Compound & Case & Theory & Remark & e31 [C/m2] & e32 [C/m2] & e15 [C/m2] & e24 [C/m2] \\
\hline
Hf₀.₅Zr₀.₅O₂ (polar orthorhombic, No. 29) doped with Al and P on 6.25% and 6.25% of the cation sites respectively & stress-free, one quasi-random Hf14Zr14Al2P2O64 cell, single domain, axis 1 the long one and 3 along the polarization as counted from fluorite & DFT (LDA) & not checked against measurements & -0.81 & -1.03 & -0.04 & 0.80 \\